{"formula": "B2 nickel monoaluminide", "xc": "r2SCAN, with faces that a learned potential relaxed and DFT didn't", "energy of formation of a 5 nm nanocrystal based on surface slabs optimised with an ML potential instead of DFT [eV per atom]": -0.489}
{"formula": "EuSiF6", "sg": "#166", "xc": "r2SCAN, with faces that a learned potential relaxed and DFT didn't", "energy of formation of a 5 nm nanocrystal based on surface slabs optimised with an ML potential instead of DFT [eV per atom]": -3.701}